First-principles data

According to HSE06, a Rh-for-Mo substitution (Rh_{Mo}) in β-MoZnO4 (1/4 substitution) has a computed largest spacing between adjacent energy levels near the Fermi level of 1.813 eV, a computed E_LUMO − E_HOMO of 1.813 eV, a net spin magnetization integrated over the cell of 3 μ_B and a largest single-site spin moment (m_max) of 1.261 μ_B. Measurements on undoped MoZnO4 (wolframite, P2/c) find a band gap of 3.22 eV.